Simulation summary

Q: What does PBEsol give for an atomically thin sheet of Hf2ZrS2Se4 (+2% biaxial strain in its plane)?
A: The theoretical VBM–CBM gap is 0.73 eV.